Ga5N2PAs2 (No. 160) / HSE03 / density of states within about 0.2 eV of the Fermi level 0.049 states/eV per atom
In3LuC6N12 (No. 146) / r2SCAN+SOC / energy of formation -0.29 eV/atom
Y3TaO7 (Cmcm) / DFT-PBEsol / energy of formation -3.49 eV/atom
SnHfS4 (No. 12) / r2SCAN+D3(BJ) / lattice constant a 12.11 Å / lattice constant b 3.636 Å / lattice constant c 6.378 Å / density 5.097 g/cm³ / mean distance to the nearest neighbour 2.544 Å / mean distance from S to its 3 nearest neighbours 2.562 Å
Al2ZrSr3O9 (No. 164) / DFT-PBEsol / density of states within about 0.4 eV of the Fermi level 0.560 states/eV per atom / shear modulus (Hill average) 87.56 GPa / Young's modulus (Hill average) 221.8 GPa / elastic constant C11 274.2 GPa / elastic constant C12 100.2 GPa / elastic constant C13 103.5 GPa
CuZr2H2 (No. 139), on the lattice of Zr2PdH2 / vdW-DF2 / calculated band gap 0.00 eV
PtAg5 (No. 47) / DFT-r2SCAN / volume 16.8 Å³/atom
WAs2 (No. 194) / MACE-MPA-0 (machine-learned potential) (remark: doubtful: it relaxed to a cell whose proportions differ from the given one's by over 8%) / lowest optical phonon at the zone centre (negative if imaginary) 23.13 cm⁻¹
HfSr2Te4 (No. 55) / DFT-PBEsol (remark: doubtful: the gap is so narrow that the bands may be inverted) / hole mass (harmonic mean over directions) 0.311 m_e
ErOF (No. 129) / DFT-HSE06 / calculated band gap 4.35 eV
ordered LaRuSi0.75Ge0.25 (No. 107), at 0.5 GPa / DFT-r2SCAN / density of states within about 0.4 eV of the Fermi level 0.654 states/eV per atom
HfSTe (No. 186) / r2SCAN+rVV10 / energy of formation -1.41 eV/atom
Al2Ru (No. 139), +0.75% uniaxial strain along [001] / AM05+SOC / lowest optical phonon at the zone centre (negative if imaginary) 252.6 cm⁻¹
MoHf (No. 227) / DFT-HSE06 (remark: without LO-TO splitting) / top optical phonon 182 cm-1
InTi3 (No. 123) / vdW-DF3-opt1 / energy of formation -0.10 eV/atom
SrLi2Br4 (No. 12) / r2SCAN+D3(BJ)-ATM / mean electron mass 0.37 m_e
PbSiO4 (Cmmm) / vdW-DF2 (remark: doubtful: it includes the strain energy of another functional's geometry) / energy of formation -1.43 eV/atom
In6PAs4Sb (No. 156) / HISS / calculated band gap 0.36 eV
In3GaSbAs3 (Amm2), +3.6% biaxial strain in the (100) plane / SG4 / energy relative to the unstrained cell 22.78 meV/atom / mean in-plane stress, positive in tension 3.463 GPa
KSnAs (R3m) / DFT-PBEsol / elastic Debye temperature 219.5 K
Co3SnGe2 (No. 191) / HSEsol / calculated band gap 0.00 eV
RhNiBaP2 (No. 119) / AM05 / energy of formation -0.90 eV/atom
ordered Cd0.5Hg0.25Zn0.25Se0.75S0.25 (No. 25), -2.4% biaxial strain in the (001) plane / PET-MAD-S 1.6 (machine-learned potential) / volume 25.9 Å³/atom
BiSbSTeSe (Cm) / HSE06+D3(BJ) / volume 27.2 Å³/atom
Ti2In2O7 (No. 12), -1% biaxial strain in the (001) plane / DFT-PBEsol / energy relative to the unstrained cell 1.777 meV/atom / mean in-plane stress, positive in tension -2.097 GPa
Cu4ScMg (No. 216), +1% uniaxial strain along [111] / DFT-HSE06 / volume 14.9 Å³/atom
ordered In0.75Al0.25Sb0.5As0.5 (No. 5) / DFT-HSE06 / calculated band gap 0.76 eV
cubic antiperovskite Ca3GeO, +1.5% uniaxial strain along [001], other dimensions held / DFT-PBEsol / energy relative to the unstrained cell 1.662 meV/atom / uniaxial stress, positive in tension 1.799 GPa
SnHgAg2S3Se (No. 8), -1% uniaxial strain along [010] / BEEF-vdW / calculated band gap 0.00 eV
TeS (No. 1), -1% biaxial strain in the (001) plane / DFT-r2SCAN (remark: doubtful: it relaxed to a cell whose proportions differ from the given one's by over 8%) / volume 30.4 Å³/atom
YSF (No. 187) / RPA@r2SCAN / energy of formation -3.31 eV/atom
Zr3LuN4 (No. 65) / DFT-PBEsol / phonon-limited resistivity at 300 K 14.0 μΩ cm